Calculated properties

DFT (PBEsol) run on HfPd2In, slab cut parallel to the (110) plane, about 10 Å thick, with Al for the outermost In finished: density of states N(E) averaged over approximately E_F ± 0.2 eV = 0.554 states/eV per atom
DFT (PBEsol) run on orthorhombic V2Ni3 in Cmcm finished: density of states N(E) averaged over approximately E_F ± 0.2 eV = 1.097 states/eV per atom, spin polarization P close to the Fermi level = -5.87 %, G_VRH = 78.42 GPa, Young's modulus (Voigt–Reuss–Hill average) = 210.1 GPa, largest local spin magnetic moment μ_spin = 0.442 μ_B, ν_H = 0.339
DFT (r2SCAN) run on tetragonal LaRh2SbAs in P4/nmm, (100) face, 6.6 Å film finished: density of states N(E) averaged over approximately E_F ± 0.2 eV = 0.713 states/eV per atom
DFT (PBEsol) run on tetragonal BaCuSe2 in P4/nmm finished: density of states N(E) averaged over approximately E_F ± 0.2 eV = 0.321 states/eV per atom, G_VRH = 20.84 GPa, Young's modulus (Voigt–Reuss–Hill average) = 55.17 GPa, elastic modulus C11 = 79.57 GPa, elastic modulus C12 = 54.54 GPa, elastic modulus C13 = 29.16 GPa
optB88-vdW run on tetragonal HfZr2Cu in P4/mmm, (110) face, 11.1 Å film finished: density of states N(E) averaged over approximately E_F ± 0.2 eV = 1.296 states/eV per atom
DFT (r2SCAN) run on BaSnBi2 in Cmcm, (001) surface, 9.0 Å film finished: density of states N(E) averaged over approximately E_F ± 0.2 eV = 0.370 states/eV per atom
hybrid DFT (HSE06) run on Ca2In2Bi3, (001) film, about 10 Å thick ({0001} on the underlying hexagonal axes), with Ga for the outermost In finished: density of states N(E) averaged over approximately E_F ± 0.2 eV = 0.404 states/eV per atom
DFT-LDA run on tetragonal Hf4NiAl in P4/mcc, (101) face, 8.1 Å film finished: density of states N(E) averaged over approximately E_F ± 0.2 eV = 1.109 states/eV per atom
DFT (r2SCAN) run on hexagonal TiCu3 in P6_3/mmc, (10-10) face, 9.2 Å film finished: density of states N(E) averaged over approximately E_F ± 0.2 eV = 0.633 states/eV per atom
DFT (r2SCAN) run on tetragonal SrMgIn3 in I-4m2, (100) face, 9.3 Å film (remark: doubtful) finished: density of states N(E) averaged over approximately E_F ± 0.2 eV = 0.418 states/eV per atom
hybrid DFT (HSE06) run on orthorhombic La2FeGe4 in Amm2 finished: density of states N(E) averaged over approximately E_F ± 0.2 eV = 0.272 states/eV per atom, spin polarization P close to the Fermi level = -11.02 %, largest local spin magnetic moment μ_spin = 2.643 μ_B
HISS run on hexagonal EuCdSn in P6_3mc, (10-10) face, 12.7 Å film (remark: doubtful) finished: density of states N(E) averaged over approximately E_F ± 0.2 eV = 0.284 states/eV per atom